Compound; Symmetry; Theory; Volume [Å³ per atom]
ScNi4Ga2; P42/mnm; DFT-PBE; 13.7